We ran r2SCAN+U and HSE06 on CaYMo₂O₈ in I4̄ and found that its elastic constant (C11) is 207 GPa, its elastic constant (C12) is 107 GPa, its elastic constant (C13) is 57.8 GPa, its elastic constant (C33) is 159 GPa, its elastic constant (C44) is 35.5 GPa and its elastic constant (C66) is 31.9 GPa. We ran r2SCAN+U and PBEsol+U on La₄Mn₅Si₄O₂₂ in C2/m and found that its electronic permittivity is 4.75, its refractive index is 2.18, its birefringence is 0.189, its reflectance below the gap is 0.138, its electronic polarisability is 55.6 Å³ per formula unit and its highest polar longitudinal frequency is 1126 cm-1.